{"compound": "Au2S", "space_group": "Pn-3m", "system": "at 2 GPa", "method": "GGA-PBEsol", "Poisson's ratio (Hill average)": 0.493, "longitudinal speed of sound in a polycrystal [km/s]": 3.051, "transverse speed of sound in a polycrystal [km/s]": 0.362, "elastic Debye temperature [K]": 43.09}
{"compound": "AsBaK", "space_group": "F4̄3m", "method": "HSE", "Poisson's ratio (Hill average)": 0.284, "longitudinal speed of sound in a polycrystal [km/s]": 3.372, "transverse speed of sound in a polycrystal [km/s]": 1.853, "elastic Debye temperature [K]": 180.4}
{"compound": "Gd₃O₁₂Sc₃Te", "space_group": "R3", "method": "r²SCAN", "Poisson's ratio (Hill average)": 0.295, "longitudinal speed of sound in a polycrystal [km/s]": 6.293, "transverse speed of sound in a polycrystal [km/s]": 3.391, "elastic Debye temperature [K]": 482.3}
{"compound": "Mo₅Nb₃", "space_group": "Im3̄m", "method": "GGA-PBEsol", "Poisson's ratio (Hill average)": 0.320, "longitudinal speed of sound in a polycrystal [km/s]": 6.230, "transverse speed of sound in a polycrystal [km/s]": 3.204, "elastic Debye temperature [K]": 423.7}
{"compound": "CuIrMoV", "space_group": "Pmmm", "method": "GGA-PBEsol", "Poisson's ratio (Hill average)": 0.313, "longitudinal speed of sound in a polycrystal [km/s]": 5.750, "transverse speed of sound in a polycrystal [km/s]": 2.998, "elastic Debye temperature [K]": 421.2}
{"compound": "SiTiV", "space_group": "I4/mmm", "method": "GGA-PBEsol", "Poisson's ratio (Hill average)": 0.334}
{"compound": "BeS₄Zn₃", "space_group": "P4̄3m", "method": "SevenNet-0 (machine-learned potential)", "Poisson's ratio (Hill average)": 0.299, "longitudinal speed of sound in a polycrystal [km/s]": 5.735, "transverse speed of sound in a polycrystal [km/s]": 3.069, "elastic Debye temperature [K]": 384.9}
{"compound": "La₄N₃", "space_group": "Pm3̄m", "method": "GGA-PBEsol", "Poisson's ratio (Hill average)": 0.265, "longitudinal speed of sound in a polycrystal [km/s]": 5.186, "transverse speed of sound in a polycrystal [km/s]": 2.931, "elastic Debye temperature [K]": 356.1}
{"compound": "Ca4Ni", "space_group": "Pm-3m", "method": "GGA-PBEsol", "Poisson's ratio (Hill average)": 0.252, "longitudinal speed of sound in a polycrystal [km/s]": 4.644, "transverse speed of sound in a polycrystal [km/s]": 2.675, "elastic Debye temperature [K]": 275.2}
{"compound": "ordered Ta₀.₅Nb₀.₅Cr₂", "space_group": "F4̄3m", "method": "HSE", "Poisson's ratio (Hill average)": 0.418, "longitudinal speed of sound in a polycrystal [km/s]": 5.787, "transverse speed of sound in a polycrystal [km/s]": 2.172, "elastic Debye temperature [K]": 308.3}
{"compound": "Ba2ZrTaO6", "space_group": "Fm-3m", "method": "r²SCAN", "Poisson's ratio (Hill average)": 0.275, "longitudinal speed of sound in a polycrystal [km/s]": 6.376, "transverse speed of sound in a polycrystal [km/s]": 3.552, "elastic Debye temperature [K]": 485.1}
{"compound": "CuMoRuW", "space_group": "Pmm2", "method": "GGA-PBEsol", "Poisson's ratio (Hill average)": 0.351, "longitudinal speed of sound in a polycrystal [km/s]": 5.518, "transverse speed of sound in a polycrystal [km/s]": 2.643, "elastic Debye temperature [K]": 367.6}